DFT results

| Formula | Symmetry | System | Functional | Remark | Work function φ [eV] |
|---|---|---|---|---|---|
| CaRhBi₂(100) surface | No. 129 | 9.0-Å-thick slab | PBEsol | - | 3.71 |
| Co2PtAl3 | - | (110) film, about 8 Å thick (on the ordered crystal's own axes), with Ru for the outermost Al | r2SCAN | doubtful | 5.04 |
| CaCuAl | I4/mmm | (100) surface, 6.5 Å film | PBEsol | - | 3.36 |
| ZrTiN(010) surface | No. 12 | 9.5-Å-thick slab | WC | - | 3.17 |
| Ca₂AlSi(010) surface | No. 38 | 19.9-Å-thick slab | LDA | - | 3.26 |
| La₂Ni₂Ga(010) surface | No. 15 | 11.0-Å-thick slab | HSE06 | - | 2.96 |
| FePtCu2 | I-4m2 | (100) surface, 3.7 Å film | HSE06 | - | 4.45 |
| TaSiTe | No. 129 | 2D sheet, layer count 3 | LDA | - | 4.47 |